Relaxed structures from a DFT study of Si on P's site at the In core of the 90° Shockley partial in InP (F-43m)

They can include metastable forms and reference structures, such as a clean host or a free molecule. Learned potentials proposed many of the starting structures, and made any amorphous part.

The defect in the dipole's cell (In288P287Si, charge +1), relaxed in r2SCAN:
576
Lattice="20.4103 -20.5032 0.021 22.9027 20.5032 -0.0398 0 0 16.707" pbc="T T T"
P 21.207 -17.526 0.031
In 23.6 -16.655 0.047
P 16.28 -14.109 0.021
P 23.5 -14.095 0.02
In 18.699 -13.252 0.018
In 25.874 -13.181 0.012
P 11.418 -10.678 0.034
In 13.852 -9.832 0.007
In 30.707 -6.421 0.008
In 9.031 -6.251 0.042
P 30.788 -3.855 -0.005
P 37.705 -3.931 -0.002
In 3.984 -2.973 0.039
In 1.109 0.425 0.03
P 36.875 2.927 0
P 7.857 3.085 0.031
In 39.292 3.837 -0.014
P 24.598 6.434 -0.019
P 31.876 6.361 0.041
In 34.303 7.243 0.001
In 27.022 7.29 -0.005
P 19.833 9.809 -0.01
P 27.075 9.855 -0.004
In 15.045 10.633 0.017
In 22.23 10.685 -0.015
In 29.499 10.733 0.015
P 22.192 13.243 -0.014
P 29.512 13.308 0.003
In 17.403 14.026 -0.01
In 24.598 14.105 -0.012
P 24.473 16.66 -0.019
In 19.653 17.49 -0.024
P 9.058 -3.663 0.073
P 3.528 -0.44 0.113
In 31.859 3.783 0.11
P 15.015 13.179 0.076
In 33.193 -3.086 0.282
In 8.364 0.58 0.474
P 33.939 -0.617 0.902
P 36.01 -0.632 1.75
In 10.948 0.603 1.701
P 15.743 -0.455 1.937
P 12.812 -3.832 2.024
In 15.273 -2.983 2.027
In 22.53 -2.973 2.047
P 30.048 -0.489 1.991
P 22.956 -0.431 2.011
In 18.151 0.411 2.001
In 25.393 0.456 1.962
P 18.461 2.959 2.033
P 25.694 3.003 2.042
In 20.863 3.845 2.041
In 13.739 3.873 1.996
P 13.823 6.423 2.047
In 9.031 7.326 2.033
P 17.619 -17.521 2.108
In 20.027 -16.656 2.121
P 19.908 -14.102 2.107
P 27.051 -14.013 2.102
In 15.03 -13.29 2.11
In 22.311 -13.242 2.108
P 15.041 -10.714 2.104
P 22.283 -10.684 2.086
P 29.437 -10.641 2.071
In 31.853 -9.884 2.073
In 10.213 -9.767 2.123
In 17.466 -9.848 2.091
In 24.677 -9.809 2.087
P 17.529 -7.281 2.074
P 24.721 -7.253 2.069
P 31.849 -7.349 2.078
P 10.244 -7.182 2.122
In 12.702 -6.38 2.071
In 19.951 -6.421 2.068
In 27.118 -6.402 2.07
P 20.11 -3.859 2.05
P 5.251 -3.814 2.127
P 27.229 -3.846 2.054
In 36.525 -3.144 2.101
In 29.628 -3.03 2.079
In 40.86 0.437 2.064
P 4.353 2.981 2.119
P 11.347 3.115 2.053
In 35.541 3.712 2.086
In 28.153 3.833 2.061
In 6.695 3.95 2.091
P 35.502 6.308 2.077
P 20.986 6.4 2.062
P 28.234 6.4 2.076
In 16.218 7.245 2.058
In 30.67 7.244 2.133
In 23.39 7.28 2.067
P 16.242 9.791 2.095
P 23.435 9.837 2.075
P 30.704 9.825 2.102
In 18.633 10.653 2.078
In 25.848 10.701 2.08
P 18.593 13.206 2.087
P 25.825 13.26 2.078
In 20.98 14.082 2.076
In 28.242 14.134 2.084
P 20.85 16.637 2.066
In 23.239 17.51 2.068
P 22.858 20.056 2.089
In 34.233 -6.538 2.211
In 7.673 -2.886 2.16
In 4.663 0.425 2.23
P 33.026 2.886 2.249
P 34.175 -4.002 2.402
P 7.054 -0.404 2.433
In 32.353 0.418 2.642
P 12.13 -0.388 3.841
In 14.539 0.43 3.974
In 28.829 0.435 4.026
In 37.092 0.419 4.003
P 16.461 -3.839 4.142
P 23.692 -3.843 4.137
In 18.917 -3.002 4.136
In 26.095 -2.973 4.139
In 11.615 -2.894 4.094
P 19.34 -0.46 4.088
P 26.44 -0.427 4.106
P 39.572 -0.447 4.08
In 21.776 0.437 4.103
P 14.893 2.968 4.081
P 22.053 2.987 4.128
In 17.288 3.83 4.11
In 39.286 3.822 4.148
In 24.48 3.861 4.131
In 10.189 4.023 4.114
P 17.391 6.383 4.148
P 24.599 6.421 4.15
P 10.221 6.548 4.132
In 19.79 7.248 4.147
In 12.638 7.288 4.123
In 19.649 17.518 4.143
P 21.21 -17.525 4.216
In 23.603 -16.657 4.227
P 16.275 -14.123 4.193
P 23.493 -14.103 4.203
In 18.694 -13.261 4.192
In 25.875 -13.22 4.205
P 11.418 -10.689 4.204
P 18.68 -10.701 4.176
P 25.844 -10.673 4.18
In 13.843 -9.814 4.192
In 21.09 -9.838 4.174
In 28.238 -9.844 4.164
P 21.146 -7.278 4.154
P 28.249 -7.306 4.159
P 13.888 -7.239 4.184
In 30.665 -6.583 4.173
In 16.328 -6.406 4.158
In 23.547 -6.4 4.155
In 9.034 -6.248 4.208
P 30.649 -4.06 4.151
P 37.712 -3.91 4.203
P 9.06 -3.641 4.228
In 3.959 -2.986 4.207
In 1.106 0.427 4.228
P 29.345 2.954 4.173
P 36.844 2.961 4.158
P 7.833 3.115 4.183
P 31.871 6.351 4.246
In 34.304 7.228 4.172
In 27.023 7.283 4.161
P 12.64 9.826 4.152
P 19.826 9.801 4.162
P 27.075 9.85 4.166
In 15.05 10.611 4.189
In 22.223 10.676 4.163
In 29.5 10.732 4.183
P 22.183 13.232 4.164
P 29.512 13.312 4.172
In 17.402 14.038 4.181
In 24.587 14.093 4.163
P 24.455 16.646 4.159
P 3.5 -0.454 4.308
In 31.843 3.772 4.332
P 15.033 13.149 4.252
In 32.937 -3.122 4.48
In 8.249 0.586 4.477
P 32.26 -0.632 5.117
In 10.776 0.654 5.691
P 30.179 -0.625 5.934
P 15.691 -0.455 6.109
In 13.743 3.895 6.127
P 17.543 -7.275 6.238
P 24.711 -7.266 6.247
In 19.963 -6.419 6.241
In 27.109 -6.432 6.249
P 20.12 -3.859 6.218
P 27.196 -3.881 6.238
In 29.592 -3.118 6.224
In 15.243 -3.007 6.241
In 22.538 -2.973 6.225
P 36.133 -0.507 6.151
P 22.922 -0.43 6.207
In 18.177 0.417 6.159
In 40.81 0.419 6.184
In 25.338 0.468 6.215
P 18.448 2.969 6.21
P 25.667 3.011 6.23
P 11.366 3.096 6.172
In 20.868 3.843 6.217
In 28.114 3.86 6.233
P 13.817 6.433 6.211
P 20.982 6.399 6.235
In 9.033 7.327 6.231
In 16.218 7.251 6.233
In 23.391 7.27 6.238
P 23.43 9.827 6.25
In 20.981 14.09 6.249
P 20.846 16.647 6.235
In 23.237 17.516 6.247
P 17.594 -17.533 6.283
In 20.009 -16.671 6.3
P 19.897 -14.115 6.286
P 27.066 -14.05 6.3
In 15.073 -13.251 6.285
In 22.3 -13.254 6.289
P 15.062 -10.688 6.273
P 22.277 -10.695 6.267
P 29.438 -10.64 6.259
In 31.854 -9.874 6.269
In 10.217 -9.776 6.292
In 17.484 -9.837 6.263
In 24.669 -9.818 6.265
P 31.85 -7.334 6.284
P 10.233 -7.186 6.295
In 12.673 -6.323 6.264
P 5.214 -3.844 6.292
P 12.733 -3.727 6.27
In 36.518 -3.055 6.277
In 7.625 -2.937 6.301
P 4.37 2.984 6.302
In 35.633 3.834 6.287
In 6.731 3.904 6.297
P 28.221 6.419 6.257
P 35.551 6.394 6.263
In 30.656 7.266 6.31
P 16.239 9.794 6.279
P 30.698 9.84 6.278
In 18.635 10.646 6.251
In 25.844 10.685 6.254
P 18.6 13.195 6.26
P 25.811 13.244 6.253
In 28.227 14.105 6.255
P 22.836 20.06 6.265
In 34.243 -6.53 6.355
In 4.64 0.431 6.399
P 33.211 2.935 6.432
P 34.198 -3.987 6.478
P 7.024 -0.447 6.489
In 33.849 0.46 6.823
P 10.804 -0.373 8.139
P 26.642 -0.42 8.221
In 29.131 0.444 8.171
In 37.365 0.395 8.191
In 15.069 0.662 8.236
In 28.262 -9.788 8.342
P 21.152 -7.274 8.33
P 13.899 -7.248 8.326
P 28.301 -7.239 8.341
In 16.341 -6.429 8.326
In 23.553 -6.392 8.333
P 16.493 -3.863 8.297
P 30.788 -3.86 8.349
P 23.708 -3.832 8.313
In 18.94 -3.004 8.304
In 11.315 -2.919 8.302
In 26.111 -2.947 8.319
P 19.326 -0.457 8.259
P 39.752 -0.462 8.323
In 21.748 0.442 8.282
P 22.048 2.989 8.309
P 29.381 2.985 8.299
P 14.886 3.137 8.291
In 39.291 3.83 8.345
In 17.342 3.892 8.304
In 24.472 3.873 8.318
In 10.239 3.961 8.262
P 17.407 6.428 8.329
P 24.588 6.426 8.333
P 10.232 6.491 8.308
In 12.641 7.263 8.306
In 19.813 7.271 8.327
In 27.013 7.274 8.348
P 12.648 9.799 8.326
P 19.834 9.821 8.344
P 27.056 9.835 8.349
In 22.233 10.69 8.338
P 22.191 13.247 8.34
In 17.402 14.023 8.345
In 24.598 14.105 8.343
P 24.474 16.661 8.336
In 19.654 17.487 8.335
P 21.218 -17.529 8.388
In 23.611 -16.658 8.406
P 16.282 -14.119 8.374
P 23.502 -14.099 8.379
In 18.698 -13.258 8.375
In 25.879 -13.195 8.373
P 11.415 -10.675 8.387
P 18.682 -10.698 8.353
P 25.868 -10.645 8.353
In 13.845 -9.823 8.356
In 21.091 -9.835 8.353
In 8.972 -6.355 8.389
In 30.708 -6.425 8.361
P 37.706 -3.934 8.354
P 8.887 -3.787 8.406
In 3.984 -2.975 8.395
In 1.123 0.422 8.411
P 36.872 2.926 8.357
P 7.919 2.991 8.37
P 31.876 6.361 8.395
In 34.303 7.244 8.355
In 15.044 10.629 8.369
In 29.478 10.695 8.369
P 15.013 13.175 8.43
P 29.458 13.262 8.355
P 3.557 -0.439 8.518
In 8.276 0.431 8.503
In 31.86 3.783 8.464
In 33.192 -3.089 8.636
P 33.933 -0.619 9.257
P 36.002 -0.636 10.108
P 12.75 -3.765 10.308
P 15.782 -0.464 10.341
P 30.045 -0.489 10.344
P 22.963 -0.429 10.341
In 25.399 0.457 10.304
In 11.524 0.68 10.277
P 27.072 -14.059 10.445
P 15.045 -10.723 10.438
P 22.285 -10.687 10.441
P 29.438 -10.645 10.423
In 17.469 -9.856 10.438
In 31.855 -9.889 10.429
In 24.676 -9.806 10.437
P 31.849 -7.354 10.432
P 17.539 -7.29 10.415
P 24.722 -7.252 10.422
In 12.678 -6.352 10.392
In 19.958 -6.424 10.414
In 27.118 -6.4 10.424
P 20.122 -3.862 10.391
P 27.23 -3.844 10.409
In 15.254 -3.012 10.357
In 22.54 -2.97 10.394
In 29.629 -3.03 10.432
In 18.236 0.425 10.371
In 40.878 0.437 10.43
P 18.461 2.978 10.393
P 25.696 3.004 10.392
P 11.351 3.169 10.413
In 35.538 3.712 10.441
In 28.154 3.834 10.414
In 6.752 3.895 10.448
In 20.876 3.854 10.399
P 35.5 6.308 10.432
P 20.989 6.408 10.416
P 28.234 6.4 10.431
P 13.82 6.46 10.414
In 9.032 7.324 10.388
In 16.23 7.26 10.43
In 23.395 7.286 10.423
P 23.438 9.844 10.429
In 18.637 10.659 10.436
In 25.851 10.708 10.437
P 18.597 13.211 10.443
P 25.83 13.27 10.435
In 20.986 14.086 10.433
In 28.248 14.141 10.449
P 20.861 16.642 10.423
In 23.253 17.512 10.43
P 17.629 -17.522 10.463
In 20.038 -16.661 10.478
P 19.911 -14.106 10.462
In 15.029 -13.297 10.457
In 22.312 -13.245 10.465
In 10.214 -9.773 10.483
P 10.231 -7.183 10.479
P 5.257 -3.799 10.492
In 36.523 -3.146 10.456
In 7.68 -2.896 10.545
P 4.396 2.973 10.465
In 13.767 3.931 10.453
In 30.67 7.242 10.489
P 16.243 9.802 10.453
P 30.703 9.824 10.459
P 22.883 20.058 10.469
In 34.232 -6.541 10.566
In 4.849 0.434 10.565
P 33.024 2.885 10.603
P 7.337 -0.347 10.742
P 34.173 -4.005 10.757
In 32.349 0.418 10.997
P 12.363 -0.459 12.312
P 19.392 -0.462 12.444
P 39.571 -0.446 12.431
In 21.814 0.441 12.445
In 28.825 0.435 12.378
In 37.091 0.421 12.354
P 16.274 -14.121 12.543
In 18.693 -13.26 12.544
In 25.883 -13.224 12.537
P 18.678 -10.7 12.528
P 25.846 -10.676 12.522
In 13.846 -9.826 12.519
In 21.088 -9.836 12.526
In 28.238 -9.841 12.515
P 13.895 -7.255 12.478
P 21.144 -7.275 12.507
P 28.248 -7.304 12.512
In 30.665 -6.582 12.526
In 16.332 -6.415 12.491
In 23.545 -6.396 12.507
P 30.647 -4.06 12.505
P 16.474 -3.849 12.453
P 23.69 -3.839 12.49
In 11.649 -2.959 12.483
In 18.928 -3 12.47
In 26.093 -2.97 12.493
P 26.435 -0.424 12.456
In 14.735 0.447 12.481
P 14.913 2.994 12.496
P 22.065 2.994 12.481
P 29.344 2.955 12.527
P 36.846 2.963 12.51
In 17.313 3.846 12.496
In 39.29 3.824 12.499
In 24.489 3.868 12.482
P 17.403 6.396 12.513
P 24.605 6.428 12.504
P 10.227 6.555 12.482
In 34.303 7.228 12.527
In 12.642 7.298 12.512
In 19.802 7.259 12.507
In 27.028 7.292 12.515
P 12.642 9.834 12.512
P 19.835 9.811 12.519
P 27.081 9.86 12.521
In 22.233 10.688 12.52
In 29.504 10.743 12.539
P 22.199 13.245 12.52
P 29.522 13.326 12.533
In 17.404 14.041 12.536
In 24.605 14.109 12.525
P 24.485 16.665 12.52
In 19.652 17.52 12.496
P 21.236 -17.529 12.564
In 23.63 -16.666 12.578
P 23.503 -14.11 12.551
P 11.418 -10.689 12.562
In 9.044 -6.236 12.58
P 37.715 -3.908 12.557
P 9.079 -3.624 12.61
In 3.993 -2.968 12.586
P 3.652 -0.42 12.648
In 1.214 0.429 12.569
P 7.855 3.085 12.569
In 10.185 4.034 12.552
P 31.87 6.352 12.602
In 15.053 10.615 12.552
P 15.035 13.152 12.608
In 31.842 3.773 12.687
In 32.934 -3.121 12.834
In 8.451 0.592 12.941
P 32.255 -0.631 13.473
In 10.964 0.574 14.219
P 30.173 -0.624 14.288
P 15.856 -0.48 14.529
P 36.129 -0.505 14.499
In 18.243 0.415 14.539
In 40.831 0.425 14.517
P 17.601 -17.528 14.631
In 20.019 -16.67 14.643
P 19.9 -14.113 14.635
P 27.064 -14.02 14.639
In 22.304 -13.253 14.635
In 15.073 -13.246 14.634
P 15.058 -10.683 14.616
P 22.276 -10.693 14.617
P 29.44 -10.63 14.609
In 31.854 -9.865 14.629
In 17.48 -9.831 14.613
In 24.669 -9.818 14.61
P 17.535 -7.269 14.587
P 24.708 -7.264 14.598
P 31.851 -7.326 14.638
In 12.712 -6.393 14.588
In 19.956 -6.413 14.591
In 27.107 -6.431 14.603
P 20.111 -3.853 14.567
P 27.192 -3.879 14.593
P 12.83 -3.845 14.576
In 29.588 -3.118 14.578
In 36.518 -3.052 14.629
In 15.293 -2.997 14.564
In 22.531 -2.97 14.578
P 22.926 -0.426 14.566
In 25.34 0.471 14.571
P 18.48 2.967 14.573
P 25.671 3.014 14.584
P 11.367 3.109 14.557
In 35.634 3.836 14.639
In 13.752 3.884 14.591
In 20.882 3.851 14.575
In 28.115 3.864 14.587
P 13.828 6.43 14.581
P 20.995 6.407 14.592
P 28.223 6.423 14.611
P 35.552 6.395 14.616
In 9.037 7.337 14.588
In 16.224 7.25 14.608
In 23.401 7.282 14.594
P 16.245 9.795 14.637
P 23.444 9.841 14.605
P 30.701 9.846 14.633
In 18.639 10.649 14.609
In 25.859 10.706 14.611
P 18.605 13.198 14.614
P 25.84 13.268 14.611
In 20.986 14.094 14.604
In 28.258 14.146 14.623
P 20.852 16.652 14.587
In 23.244 17.521 14.6
P 22.864 20.068 14.574
In 10.216 -9.767 14.652
P 10.248 -7.179 14.656
In 34.244 -6.525 14.71
P 5.281 -3.797 14.663
In 7.7 -2.847 14.73
P 4.373 2.978 14.659
In 6.712 3.939 14.654
In 30.656 7.272 14.665
P 34.198 -3.983 14.831
In 4.785 0.433 14.788
P 33.211 2.937 14.785
P 7.208 -0.34 14.998
In 33.847 0.462 15.175
Si 12.087 -0.365 16.35
In 14.525 0.39 16.535
In 29.126 0.444 16.528
In 37.37 0.397 16.533
P 19.355 -0.462 16.647
P 26.635 -0.419 16.582
P 14.905 2.952 16.642
P 18.677 -10.69 16.707
P 25.865 -10.632 16.702
In 21.088 -9.83 16.704
In 28.263 -9.786 16.696
P 13.907 -7.269 16.69
P 21.142 -7.268 16.685
P 28.301 -7.236 16.694
In 16.339 -6.42 16.683
In 23.547 -6.393 16.687
P 16.493 -3.863 16.659
P 23.698 -3.831 16.668
In 18.931 -3 16.661
In 11.598 -2.857 16.653
In 26.103 -2.947 16.674
P 39.759 -0.458 16.653
In 21.758 0.442 16.653
P 22.06 2.991 16.666
P 29.379 2.984 16.653
In 17.284 3.826 16.656
In 24.479 3.879 16.674
In 10.217 3.973 16.666
P 17.404 6.381 16.683
P 10.234 6.51 16.66
In 12.644 7.27 16.669
In 19.798 7.254 16.681
P 12.65 9.807 16.681
